DFT-PBEsol run on Zr4Fe6AlSb (space group P-3m1), spins ferromagnetic finished: ΔHf = -0.4 eV per atom
MACE-MPA-0 (machine-learned potential) run on As5Ga3Sb2 (space group Cm) (remark: doubtful: the cells may differ in a second way, such as a distortion that only some of them made, so their differences needn't come from the stated change) finished: ΔHf = -0.1 eV per atom
rSCAN run on CdGe2S5Si (space group Cm) (remark: doubtful: it includes the strain energy of another functional's geometry) finished: ΔHf = -0.3 eV per atom
DFT-r2SCAN run on ilmenite-type manganese metagermanate (space group R-3) finished: ΔHf = -1.9 eV per atom
optB88-vdW run on TaSi4C5 (space group P3m1) (remark: doubtful: it includes the strain energy of another functional's geometry) finished: ΔHf = -0.2 eV per atom
PET-OMat-S (machine-learned potential) run on NiTe4Tl2Zr (space group I-42m) finished: ΔHf = -0.3 eV per atom
MACE-MPA-0 (machine-learned potential) run on indium orthotantalate (InTaO4) (space group P-4m2) finished: ΔHf = -2.4 eV per atom
PBE+U run on Na3O8V4 (space group Pmmn) finished: ΔHf = -2.4 eV per atom
DFT-PBE run on NbO8W3 (space group Cm) (remark: doubtful: it includes the strain energy of another functional's geometry) finished: ΔHf = -1.9 eV per atom
DFT (LDA) run on B2Hf2Ir3Pt3 (space group P4mm) (remark: doubtful: it includes the strain energy of another functional's geometry) finished: ΔHf = -0.6 eV per atom
DFT-PBEsol run on Cd2SSe (space group Pm) (remark: doubtful: it includes the strain energy of another functional's geometry) finished: ΔHf = -0.6 eV per atom
DFT-r2SCAN run on GeNa2O4Zn (space group C2221) (remark: doubtful: it includes the strain energy of another functional's geometry) finished: ΔHf = -1.9 eV per atom
PET-OMat-S (machine-learned potential) run on MoMn3Zn4 (space group P4/mmm) finished: ΔHf = 0.1 eV per atom
optB86b-vdW run on Mo3NbS8 (space group Pmm2) (remark: doubtful: it includes the strain energy of another functional's geometry) finished: ΔHf = -1.1 eV per atom
DFT-PBE run on ScAlN2 (space group Cm) finished: ΔHf = -1.4 eV per atom
DFT-PBEsol run on NbW7 (space group P-4m2) finished: ΔHf = 0.1 eV per atom
r²SCAN+rVV10 run on wurtzite germanium carbide, initialized in the wurtzite phase finished: ΔHf = 0.3 eV per atom
DFT-r2SCAN run on Ba2ZrNbO6 (space group P4/mmm), started as P4mm finished: ΔHf = -3.3 eV per atom
MACE-MPA-0 (machine-learned potential) run on tin monocarbide (SnC) (space group P3m1) finished: ΔHf = 0.7 eV per atom
PW91 run on GaO7ScSi2 (space group C2) (remark: doubtful: it includes the strain energy of another functional's geometry) finished: ΔHf = -2.7 eV per atom
DFT-r2SCAN run on BaSrMgTeO6 (space group F-43m) finished: ΔHf = -2.6 eV per atom
DFT-PBE run on CaIrO3-type gallium sesquioxide (space group Cmcm) (remark: doubtful: it includes the strain energy of another functional's geometry) finished: ΔHf = -1.5 eV per atom [expt.: Ga2O3 (C2/m): formation enthalpy -1080 kJ/mol (298 K)]
PET-OMat-S (machine-learned potential) run on Cs2Sn2Cl3Br3 (space group Pmmm) finished: ΔHf = -1.5 eV per atom
PET-OMat-S (machine-learned potential) run on ordered GeS0.125Te0.875 (space group Pmmm) finished: ΔHf = -0.1 eV per atom